DFT results

## BaNiF6 in R-3m, no. 166
r2SCAN+U results
remark: has imaginary modes; without LO-TO splitting
highest-frequency Γ mode without LO–TO splitting: 634 cm^-1